First-principles data

Crystal & Symmetry & Case & Functional & ΔE vs. the undeformed cell [meV atom⁻¹] & Average in-plane stress (tensile positive) [GPa] \\
\hline
GaAl$_2$BP$_4$ & P3m1 & (0001) plane strained biaxially by +1.5%, remaining dimensions unchanged & GFN1-xTB (tight binding) & 5.206 & 2.767 \\
zinc-blende MgSe & F$\bar{4}$3m & (111) plane strained biaxially by +1.2% & MACE-MPA-0 (machine-learned potential) & 2.228 & 1.082 \\
Ca$_4$Si$_2$Se$_7$S & Pm & (100) plane strained biaxially by +1.6% & vdW-DF & 2.455 & 0.888 \\
RbKBr2F2 & Cmcm & +3% biaxial strain in the (100) plane & PET-MAD-S 1.6+D3(BJ) (machine-learned potential) & 7.961 & 1.566 \\